| Formula | Symmetry | System | Theory | Remark | Result | experimental value |
|---|---|---|---|---|---|---|
| ordered Mg0.5Hg0.5Se0.75Te0.25 | R3m | - | DFT (PBEsol) | - | bulk modulus B0 45 GPa | - |
| CoNiGeSi3 | R3m | +0.8% uniaxial deformation along [0001] | HSE06 hybrid DFT | - | theoretical bandgap energy 0.00 eV | - |
| ordered Sn0.4Ge0.6S0.4Te0.6 | Cm | +1% uniaxial deformation along [100] | HSE06 hybrid DFT | - | cell parameter a 7.784 Å; cell parameter along the b axis 4.139 Å; lattice parameter c 16.89 Å; mass density 5.534 g/cm^3; average nearest-neighbour interatomic distance 2.670 Å; minimum distance from Ge to its nearest neighbors 2.441 Å | - |
| PdAuIn2 | P-3m1 | (0001) in-plane biaxial strain of +1.5% | DFT (PBEsol) | - | lowest zone-center optical phonon frequency (negative if imaginary) 86.75 1/cm | - |
| Zr2PdSb3 | P-4m2 | - | optB88-vdW | - | ΔEf -0.60 eV/atom | - |
| TiPd2Zn3 | P4mm | - | DFT (PBEsol) | - | lowest zone-center optical phonon frequency (negative if imaginary) 91.93 1/cm | - |
| Ni3Zn3Ge | R-3m | - | HSE06 hybrid DFT | - | lowest zone-center optical phonon frequency (negative if imaginary) 76.60 1/cm | - |
| ordered Ca0.5Sr1.5Zn | P4mm | - | DFT (PBEsol) | - | bulk resistivity at room temperature 23.0 μΩ cm | - |
| CsLiHgTe2 | I-4m2 | - | HSE06 hybrid DFT | - | ΔEf -0.91 eV/atom | - |
| Pb3Si4Ge7 | R3m | - | r2SCAN meta-GGA | doubtful; metallic, and in good metals electrons carry most of the heat; the lattice part leaves out scattering by electrons, so may be too high | c-axis lattice thermal conductivity at 300 K 3.132 W/(m K) | - |
| La3In2 | I4/mmm | - | r2SCAN+SOC | - | volume per atom 32.0 Å^3/atom | - |
| ZnSiN2 | R3m | +4.5% shear strain between [1-100] and [0001] | r2SCAN meta-GGA | - | average nearest-neighbour interatomic distance 1.772 Å; minimum distance from Zn to its nearest neighbors 1.932 Å; first-shell Zn bond distance (max.) 2.112 Å | - |
| Zr4TiZn | P4/mmm | - | DFT-LDA | - | lowest zone-center optical phonon frequency (negative if imaginary) 54.68 1/cm | - |
| Mn | R-3m | (0001) in-plane biaxial strain of +2% | PET-OMAD-S (machine-learned potential) | - | lowest zone-center optical phonon frequency (negative if imaginary) 97.80 1/cm | - |
| TiTaCo2Ge2 | P4mm | - | PBEsol+DMFT | - | largest long-lived d-shell local moment in the paramagnetic state 0.135 μ_B; highest instantaneous on-site magnetic moment of the d electrons 1.611 μ_B; quasiparticle mass enhancement 1.263 | - |
| KAlSe2O8 | C2/m | - | r2SCAN meta-GGA | - | static dielectric constant 6.3 | - |
| CuScSe2 | P3m1 | - | rev-vdW-DF2 | - | volume per atom 24.3 Å^3/atom | - |
| CsMgAgSe2 | Cmme | - | DFT (PBEsol) | doubtful | hole eff. mass (directional harmonic avg.) 0.752 m0 | - |
| Sn3HgS4 | Cmmm | - | DFT (PBEsol) | - | mass density 6.255 g/cm^3; average nearest-neighbour interatomic distance 2.825 Å; cell parameter a 7.943 Å; cell parameter along the b axis 11.37 Å; lattice parameter c 4.029 Å; mean distance between the tin site and the 6 closest atoms 2.835 Å | - |
| CaHfGeO5 | C2/c | - | MACE-MPA-0 (machine-learned potential) | - | ΔEf -2.96 eV/atom | - |
| AgInTe2 | I-42d | (100) in-plane biaxial strain of -2.4% | M11 | - | theoretical bandgap energy 5.07 eV | unstrained AgInTe2 (chalcopyrite, I-42d): band gap 0.96 eV |
| CoAlSi | P21/m | 3 GPa | HSE06 hybrid DFT | - | volume per atom 13.0 Å^3/atom | - |
| BAl2PAs2 | Immm | - | PET-OMat-S (machine-learned potential) | - | volume per atom 16.1 Å^3/atom | - |
| Mg3BeSe2Te2 | R3m | - | DFT (PBEsol) | without LO-TO splitting | highest Γ-point phonon frequency 465 1/cm | - |
| RhGeO4 | Cmmm | - | r2SCAN meta-GGA | - | volume per atom 9.9 Å^3/atom | - |
| Ba4SbSe2Br | I4/mmm | - | PET-OMAD-S (machine-learned potential) | - | volume per atom 37.7 Å^3/atom | - |
| SrYZn | I4/mmm | - | DFT (PBEsol) | - | elastic stiffness constant C33 49.56 GPa; elastic stiffness constant C44 14.13 GPa; direction-averaged Drude plasma frequency 2.263 eV; ħω_p,ab 2.656 eV; Drude plasma energy ħω_p along the c axis 1.121 eV; ρ0λ averaged over transport directions 18.47 10⁻¹⁶ Ω m² | - |
| Zn3PdAg | C2/c | - | r2SCAN meta-GGA | - | cell parameter a 4.640 Å; cell parameter along the b axis 14.03 Å; lattice parameter c 4.751 Å; mass density 9.277 g/cm^3; average nearest-neighbour interatomic distance 2.650 Å; angle β between the conventional lattice vectors a and c 108.2 ° | - |
| ordered GeAl1.5Ga0.5O4 | P1 | - | DFT (PBEsol) | doubtful | hole eff. mass (directional harmonic avg.) 2.101 m0 | - |
| Cd3SeC3 | P-6m2 | - | DFT (PBEsol) | without LO-TO splitting | highest Γ-point phonon frequency 1421 1/cm | - |
| rhombohedral LaAlO3 | - | -1.2% uniaxial deformation along [1-100] | r2SCAN meta-GGA | - | lowest zone-center optical phonon frequency (negative if imaginary) 49.63 1/cm; isotropic average of the lattice thermal conductivity tensor at 300 K 11.37 W/(m K); directionally averaged lattice thermal conductivity at 300 K without isotope scattering 11.38 W/(m K) | unstrained LaAlO3 (R-3c): thermal conductivity 0.32 W/(cm K), or 32 W/(m K) (single crystal, substrate at superconducting YBCO bolometer operating temperature) |
| K2AcScSe4 | P2/m | - | MACE-MPA-0 (machine-learned potential) | - | ΔEf -1.68 eV/atom | - |